Calculated properties

r2SCAN ΔSCF gives an O atom (neighbours Ga at 1.87 Å (which has 5 O), In at 2.05 Å (5 O), In at 2.14 Å (6 O); 1.94 Å from the defect) at an O vacancy (charge +2; the missing O was bonded to 3 In; nearest metals In at 2.3 Å, In at 2.5 Å, In at 2.7 Å, In at 3.2 Å and Ga at 3.5 Å) in a-InGaZnO4 (cooling rate 270 K/ps) (remark: not checked against measurements; a learned potential made the glass; without the cell's charged background, about 0.2 eV higher per unit of positive charge) an O 1s binding energy relative to the average for oxygen in the defect-free film of -0.64 eV.